Calculations on orthorhombic calcium gold antimonide (Ca6Au5Sb) (space group Immm, no. 71) with r2SCAN meta-GGA yield a bulk elastic modulus of 52 GPa.
With r2SCAN meta-GGA, we obtain for orthorhombic intermetallic Pt3PbSn5 (space group Imm2, no. 44) a bulk elastic modulus of 99 GPa.
Calculations on monoclinic Ba21OSe6S8F12 (space group Cm, no. 8) with r2SCAN meta-GGA yield a bulk elastic modulus of 43 GPa.
Calculations on rhombohedral tin telluride (Sn2Te5) (space group R-3m, no. 166) with r2SCAN+rVV10 yield a bulk elastic modulus of 50 GPa.
With r2SCAN+rVV10, we obtain for tetragonal KSr2Mg2S2F5 (space group I4/mmm, no. 139) a bulk elastic modulus of 66 GPa.
Calculations on hexagonal barium niobium vanadium oxide (Ba3Nb2VO9) (space group P63mc, no. 186) with r2SCAN meta-GGA yield a bulk elastic modulus of 137 GPa.
Calculations on Cs2VSe3 (space group C2/m) with r2SCAN+rVV10 yield a bulk elastic modulus of 18 GPa.
With r2SCAN meta-GGA, we obtain for tetragonal intermetallic NiIr4 (space group I4/m, no. 87) a bulk elastic modulus of 338 GPa.